First-principles data

Calculations on NaCu2TaS4 (Ama2) with r2SCAN yield a Ta NQCC (absolute value) of 776 MHz and a highest zero-field quadrupole resonance frequency of the Ta nuclei of 166 MHz.
With r2SCAN, we obtain for Ba2Pt3CuZn4 (P-4m2, #115) a Cu NQCC (absolute value) of 29.5 MHz and a highest zero-field quadrupole resonance frequency of the Cu nuclei of 14.7 MHz.
With r2SCAN, we obtain for Nb2NiOsSn2 (I-42d, #122) a Ni NQCC (absolute value) of 2.90 MHz, a highest zero-field quadrupole resonance frequency of the Ni nuclei of 1.45 MHz, an EFG tensor eigenvalue V_zz for Sn of 2.05 ×10²¹ V/m² and a quadrupole asymmetry parameter for tin of 0.85.
Calculations on TaNbSe (P4/nmm, #129) with r2SCAN+rVV10 yield a Nb NQCC (absolute value) of 4.75 MHz, a highest zero-field quadrupole resonance frequency of the Nb nuclei of 0.792 MHz, an EFG tensor eigenvalue V_zz for Se of 5.41 ×10²¹ V/m² and a quadrupole asymmetry parameter for selenium of 0.00.
Calculations on Sc2VO4(AsO4) (I-4m2, #119) with r2SCAN yield an As NQCC (absolute value) of 22.4 MHz and a highest zero-field quadrupole resonance frequency of the As nuclei of 11.2 MHz.
Calculations on Pt9CuIn2 (P4/mmm, #123) with r2SCAN yield an In NQCC (absolute value) of 6.13 MHz and a highest zero-field quadrupole resonance frequency of the In nuclei of 1.02 MHz.
Calculations on CsAcMgS3 (P21/m, #11) with r2SCAN+rVV10 yield a Mg NQCC (absolute value) of 6.37 MHz, a highest zero-field quadrupole resonance frequency of the Mg nuclei of 1.69 MHz, an EFG tensor eigenvalue V_zz for Ac of 23.8 ×10²¹ V/m² and a quadrupole asymmetry parameter for actinium of 0.20.
Calculations on CaLaAl (P63/mmc) with r2SCAN yield a La NQCC (absolute value) of 39.3 MHz, a highest zero-field quadrupole resonance frequency of the La nuclei of 8.41 MHz, an EFG tensor eigenvalue V_zz for Al of -0.08 ×10²¹ V/m², a quadrupole asymmetry parameter for aluminum of 0.00, an Al NQCC (absolute value) of 0.269 MHz and a highest zero-field quadrupole resonance frequency of the Al nuclei of 0.081 MHz.
Calculations on TlScVCl6 (P-31c, #163) with r2SCAN+U+rVV10 yield a Cl NQCC (absolute value) of 12.3 MHz and a highest zero-field quadrupole resonance frequency of the Cl nuclei of 6.15 MHz.
Calculations on SrCuZn (P-6m2, #187) with r2SCAN yield a Cu NQCC (absolute value) of 19.9 MHz, a highest zero-field quadrupole resonance frequency of the Cu nuclei of 9.94 MHz, an EFG tensor eigenvalue V_zz for Zn of 5.85 ×10²¹ V/m², a quadrupole asymmetry parameter for zinc of 0.00, a Zn NQCC (absolute value) of 17.3 MHz and a highest zero-field quadrupole resonance frequency of the Zn nuclei of 5.18 MHz.
Calculations on Ti2Pd2Sn (R-3m, #166) with r2SCAN yield a Pd NQCC (absolute value) of 52.5 MHz, a highest zero-field quadrupole resonance frequency of the Pd nuclei of 15.8 MHz, an EFG tensor eigenvalue V_zz for Sn of -6.83 ×10²¹ V/m² and a quadrupole asymmetry parameter for tin of 0.00.
With r2SCAN, we obtain for BaPd2PtGa4 (R-3m, #166) a Pd NQCC (absolute value) of 19.4 MHz and a highest zero-field quadrupole resonance frequency of the Pd nuclei of 5.82 MHz.
Calculations on CaZrIr2 (P4/mmm, #123) with r2SCAN yield a Zr NQCC (absolute value) of 3.92 MHz and a highest zero-field quadrupole resonance frequency of the Zr nuclei of 1.18 MHz.
Calculations on NaCaMnBr6 (P312, #149) with r2SCAN+U+rVV10 yield a Ca NQCC (absolute value) of 0.805 MHz, a highest zero-field quadrupole resonance frequency of the Ca nuclei of 0.172 MHz, an EFG tensor eigenvalue V_zz for Mn of -0.45 ×10²¹ V/m², a quadrupole asymmetry parameter for manganese of 0.00, a Mn NQCC (absolute value) of 3.63 MHz and a highest zero-field quadrupole resonance frequency of the Mn nuclei of 1.09 MHz.
Calculations on LaCr4C4 (I4/m, #87) with r2SCAN yield a Cr NQCC (absolute value) of 6.35 MHz, a highest zero-field quadrupole resonance frequency of the Cr nuclei of 3.38 MHz, an EFG tensor eigenvalue V_zz for C of 1.47 ×10²¹ V/m² and a quadrupole asymmetry parameter for carbon of 0.19.
With r2SCAN, we obtain for Ta2VRh9 (P4/mmm, #123) a V NQCC (absolute value) of 0.229 MHz and a highest zero-field quadrupole resonance frequency of the V nuclei of 0.049 MHz.